First-principles data

When 9R diamond (C) in R-3m, #166 is calculated with r2SCAN, the magnetic moment per atom is 0.00 μB per atom.
When Hg3O2 in R32, #155 is calculated with r2SCAN+D4, the magnetic moment per atom is 0.00 μB per atom.
We ran r2SCAN+rVV10 on ReAsSe in Pmn21 and found that its magnetic moment per atom is 0.00 μB per atom.
We ran r2SCAN on Au3V2N in P-3m1, #164 and found that its magnetic moment per atom is 0.00 μB per atom.
When Si2BO4N in P63/m, #176 is calculated with r2SCAN+rVV10, the magnetic moment per atom is 0.00 μB per atom.
When Sn2CaLi2Te4 in R-3m, #166 is calculated with r2SCAN+rVV10, the magnetic moment per atom is 0.00 μB per atom.
We ran r2SCAN+rVV10 on BeZnTeSe in R3m, #160 and found that its magnetic moment per atom is 0.00 μB per atom.
We ran r2SCAN on SnInGeTe3 in P3m1, #156 and found that its magnetic moment per atom is 0.00 μB per atom.
We ran r2SCAN on ordered LaZr0.5Ti0.5O2N in Pc, #7 and found that its magnetic moment per atom is 0.00 μB per atom.
When GaGeP in P3m1, #156 is calculated with r2SCAN, the magnetic moment per atom is 0.00 μB per atom.
We ran HSE06 on ThAu2MgS4 in C2/c, #15 and found that its magnetic moment per atom is 0.00 μB per atom.
We ran r2SCAN+U on FeAlB2O6 in C2, #5 and found that its magnetic moment per atom is 0.00 μB per atom.
We ran r2SCAN on Sc2SiS in R-3m and found that its magnetic moment per atom is 0.00 μB per atom.
We ran r2SCAN on Cu3O in P42/nnm, #134 and found that its magnetic moment per atom is 0.00 μB per atom.
When PbBa2TlO6 in Pmna, #53 is calculated with r2SCAN+rVV10, the magnetic moment per atom is 0.00 μB per atom.
We ran r2SCAN+U on NiMg4O5 in R-3m, #166 (remark: the magnetic order is undecided) and found that its magnetic moment per atom is 0.20 μB per atom.
When HfAlTe3 in R-3, #148 is calculated with HSE06+D3, the magnetic moment per atom is 0.00 μB per atom.
When Pt2Cu3 in I4/mmm is calculated with r2SCAN, the magnetic moment per atom is 0.00 μB per atom.
When V2SrO5 in Pmmn, #59 is calculated with r2SCAN+U, the magnetic moment per atom is 0.00 μB per atom.
When HgP2 in P63/mmc, #194 is calculated with optB86b-vdW, the magnetic moment per atom is 0.00 μB per atom.
When WVSr2O6 in Fm-3m, #225 is calculated with r2SCAN, the magnetic moment per atom is 0.00 μB per atom.
When Cu8GeS6 in Pmn21 is calculated with r2SCAN, the magnetic moment per atom is 0.00 μB per atom.
We ran r2SCAN on AlS in P63/mmc and found that its magnetic moment per atom is 0.00 μB per atom.
We ran r2SCAN on Mg6Si4C4O7 in P-3m1, #164 and found that its magnetic moment per atom is 0.00 μB per atom.
When ordered CsSn0.5Ge0.5 in I-4c2, #120 is calculated with r2SCAN, the magnetic moment per atom is 0.00 μB per atom.
When Ti4Ge2N7 in P-3m1, #164 is calculated with r2SCAN, the magnetic moment per atom is 0.00 μB per atom.
When Ga4GeS4 in I-4, #82 is calculated with r2SCAN+rVV10, the magnetic moment per atom is 0.00 μB per atom.
We ran r2SCAN on LiCa4GaAs4 in Cm and found that its magnetic moment per atom is 0.00 μB per atom.
We ran r2SCAN on Ti6NiSr18Si2O36 in Fmmm, #69 and found that its magnetic moment per atom is 0.00 μB per atom.
When Ni5Sr6O15 in P321, #150 is calculated with r2SCAN+U (remark: the magnetic order is undecided), the magnetic moment per atom is 0.08 μB per atom.
We ran r2SCAN+rVV10 on Ag2HgGeTeSe3 in Cm and found that its magnetic moment per atom is 0.00 μB per atom.
When Os2BaSi2 in Pnma, #62 is calculated with r2SCAN, the magnetic moment per atom is 0.00 μB per atom.